Calculated properties

- dissociation of adsorbed SiHCH3 into adsorbed SiCH3 and H on Ru(0001): r2SCAN+rVV10//rev-vdW-DF2 (remark: the same calculation in rev-vdW-DF2 missed its lab check; a bond is so stretched that an adsorbate may be little more than its pieces) activation barrier from the adsorbed reactant 0.18 eV